Calculated properties

GGA-PBEsol predicts that h-magnesium oxide (P63/mmc, hexagonal) has a relative energy vs. the R-3m polymorph of 4.80 meV per atom.
GGA-PBE gives WMo (Cmme) (-0.75% biaxial strain in the (001) plane) a volume of 15.9 Å³ per atom.
HSEsol gives a sheet of magnesium alanate a conduction band minimum below the vacuum level of 2.89 eV.
r²SCAN predicts that TiPtSi (Pnma, orthorhombic) has a volume of 14.8 Å³ per atom.
GGA-PBE predicts that Hg6S3Te2Se (P31m, trigonal) (remark: without LO-TO splitting) has a highest Γ-point phonon frequency of 228 cm⁻¹.
LDA gives MnRu2Al (I4/mmm, tetragonal) an electronic density of states near the Fermi level (within about 0.4 eV) of 0.497 states/eV per atom and a highest spin moment of any atom of 2.361 μ_B.
GGA-PBEsol gives ScVAlC (P-6m2, hexagonal) a lattice parameter a of 3.033 angstrom, a lattice constant c of 13.96 angstrom, a D_calc of 4.028 g/cc, an average nearest-neighbor distance of 2.289 angstrom, a min. V–1NN distance of 2.026 angstrom and a maximum first-shell bond length around vanadium of 2.026 angstrom.
GGA-PBE gives MgZnPI (P3m1) (remark: without LO-TO splitting) a highest Γ-point phonon frequency of 375 cm⁻¹.
r²SCAN predicts that TiVO3 (R3c, rhombohedral) (ε_biax = +2% in the (10-10) plane) has a volume of 10.5 Å³ per atom.
GGA-PBE gives CoPtCu (P3m1) (-1.6% biaxial strain in the (0001) plane) an electronic density of states near the Fermi level (within about 0.2 eV) of 0.885 states/eV per atom, a mean magnitude of the group velocity on the Fermi surface of 3.852 10⁵ m/s, a spin polarization ratio near the Fermi energy of -63.04 % and a highest spin moment of any atom of 1.717 μ_B.
MACE-MPA-0 (machine-learned potential) gives α-tin monoxide (P4/nmm, tetragonal) (initial space group P4/nmm) (remark: doubtful: it includes the strain energy of another functional's geometry) a formation energy from the elements of -1.39 eV per atom. Measurements on it find a formation enthalpy of -285.8 kJ/mol, or -1.481 eV/atom (298 K).
r2SCAN+rVV10 predicts that VO (Pm-3m) (on the lattice of NbO) has an electronic density of states near the Fermi level (within about 0.2 eV) of 0.666 states/eV per atom, a spin polarization ratio near the Fermi energy of 59.25 % and a highest spin moment of any atom of 0.291 μ_B.
GGA-PBE gives AlPb2NbO6 (Pmm2) a volume of 12.7 Å³ per atom.
GGA-PBEsol gives ordered Sc0.25Ga0.25Al0.5N (Cm, monoclinic) (ε_[010] = -4.5%, uniaxial) a volume of 11.3 Å³ per atom.
PET-MAD-S 1.6 (machine-learned potential) predicts that In2AlP3 (P3m1, trigonal) has a volume of 23.9 Å³ per atom.
r²SCAN predicts that zinc blende iron mononitride has an electronic density of states near the Fermi level (within about 0.2 eV) of 0.538 states/eV per atom and a mean magnitude of the group velocity on the Fermi surface of 4.145 10⁵ m/s.